crystal, space group, case, theory, remark, mean separation of the defect's phosphorus atom from 3 neighbouring phosphorus atoms in a cell of 64 lattice sites sampled at one k-point [Å], "⟨d(S–In)⟩ (defect S, 3 neighbors, 64-site cell, 1 k-point) [Å]"
zinc-blende InP, F-43m, "P on In's site next to S on P's site, charge +1, C3v symmetry", RPBE at r2SCAN's lattice, further local modes may be missing, 2.272, 2.530